{"compound": "4H-SiC", "system": "Ni substituting for Si, 4H polytype, hexagonal (h) Si site, charge -1, 3 unpaired electrons, no free-carrier scattering, averaged over directions", "method": "HSE06 (partly with r²SCAN force constants) + T-matrix and Boltzmann transport", "remark": "the same calculation in r2SCAN missed its lab check on dopants that give free carriers; the defect's scattering is probably a little low; leaves out scattering by the defect's spin or reorientation; from a small supercell, whose images affect the defect strongly", "threshold defect concentration (lowering the lattice thermal conductivity at 300 K by 10%) [cm⁻³]": 4.6e+18, "threshold defect concentration (lowering the lattice thermal conductivity at 300 K by 50%) [cm⁻³]": 9.9e+19}